NH4ZnBP2O8 (P-1): theory against experiment

Density
- experiment: 2.687 g/cm³ (triclinic, X-ray density)
- calculated, r2SCAN: 2.68 g/cm³